Simulation summary

r2SCAN meta-GGA predicts that TiVIn in I4mm has a Poisson's ratio (Voigt–Reuss–Hill average) of 0.234, a longitudinal wave velocity of the polycrystalline aggregate of 5.550 km s⁻¹, a transverse acoustic velocity vT in polycrystalline form of 3.272 km s⁻¹ and an elastic Debye temperature θD of 415.3 K.
DFT (PBEsol) predicts that elpasolite Rb2NaCuF6 has a Poisson's ratio (Voigt–Reuss–Hill average) of 0.271, a longitudinal wave velocity of the polycrystalline aggregate of 4.321 km s⁻¹, a transverse acoustic velocity vT in polycrystalline form of 2.421 km s⁻¹ and an elastic Debye temperature θD of 327.1 K.
r2SCAN meta-GGA predicts that C3 Sc4 in I-43d has a Poisson's ratio (Voigt–Reuss–Hill average) of 0.253, a longitudinal wave velocity of the polycrystalline aggregate of 7.435 km s⁻¹, a transverse acoustic velocity vT in polycrystalline form of 4.276 km s⁻¹ and an elastic Debye temperature θD of 596.0 K.
DFT (PBEsol) gives Li6 S2 Se1 in I4/mmm (remark: doubtful) a Poisson's ratio (Voigt–Reuss–Hill average) of 0.196.
DFT (PBEsol) gives Al1 Ir1 Rh1 Zn1 in P-43m a Poisson's ratio (Voigt–Reuss–Hill average) of 0.283, a longitudinal wave velocity of the polycrystalline aggregate of 5.576 km s⁻¹, a transverse acoustic velocity vT in polycrystalline form of 3.069 km s⁻¹ and an elastic Debye temperature θD of 430.7 K.
r2SCAN meta-GGA gives Ba2 Cr1 Nb1 O6 in Fm-3m (remark: not the ground state) a Poisson's ratio (Voigt–Reuss–Hill average) of 0.239, a longitudinal wave velocity of the polycrystalline aggregate of 6.985 km s⁻¹, a transverse acoustic velocity vT in polycrystalline form of 4.093 km s⁻¹ and an elastic Debye temperature θD of 573.5 K.
r2SCAN meta-GGA gives Co2 Cu6 Ni1 Pt1 in Pm a Poisson's ratio (Voigt–Reuss–Hill average) of 0.335, a longitudinal wave velocity of the polycrystalline aggregate of 5.099 km s⁻¹, a transverse acoustic velocity vT in polycrystalline form of 2.538 km s⁻¹ and an elastic Debye temperature θD of 373.0 K.
DFT (PBEsol) predicts that B4 Co1 Fe3 in Cm has a Poisson's ratio (Voigt–Reuss–Hill average) of 0.335, a longitudinal wave velocity of the polycrystalline aggregate of 7.486 km s⁻¹, a transverse acoustic velocity vT in polycrystalline form of 3.733 km s⁻¹ and an elastic Debye temperature θD of 632.9 K.
PET-MAD-S 1.6 (machine-learned potential) gives Br6 Pd1 Tl2 in Fm-3m a Poisson's ratio (Voigt–Reuss–Hill average) of 0.292, a longitudinal wave velocity of the polycrystalline aggregate of 2.212 km s⁻¹, a transverse acoustic velocity vT in polycrystalline form of 1.198 km s⁻¹ and an elastic Debye temperature θD of 127.8 K.
r2SCAN meta-GGA gives Co2 Ni1 Ti6 W3 in Cmmm a Poisson's ratio (Voigt–Reuss–Hill average) of 0.352, a longitudinal wave velocity of the polycrystalline aggregate of 5.312 km s⁻¹, a transverse acoustic velocity vT in polycrystalline form of 2.541 km s⁻¹ and an elastic Debye temperature θD of 348.8 K.
r2SCAN meta-GGA predicts that Sc2Co3RhSn2 in Fmmm has a Poisson's ratio (Voigt–Reuss–Hill average) of 0.274, a longitudinal wave velocity of the polycrystalline aggregate of 5.396 km s⁻¹, a transverse acoustic velocity vT in polycrystalline form of 3.011 km s⁻¹ and an elastic Debye temperature θD of 400.3 K.
PBEsol+U predicts that LaCrF6 in Fm-3m has a Poisson's ratio (Voigt–Reuss–Hill average) of 0.342.